{"formula": "reaction MoO2F2(g) + CH3OH(g) → Mo(s) + CO2(g) + H2O(g) + 2 HF(g)", "xc": "r2SCAN+rVV10//rev-vdW-DF2", "remark": "this method missed its lab check, putting depositions too far uphill", "electronic contribution to the reaction energy [eV]": 1.28, "reaction free energy ΔG(T = 200 °C, pi = 1 bar for each gas) [eV]": 0.07, "reaction free energy ΔG(T = 300 °C, pi = 1 bar for each gas) [eV]": -0.17, "reaction free energy ΔG(T = 400 °C, pi = 1 bar for each gas) [eV]": -0.41}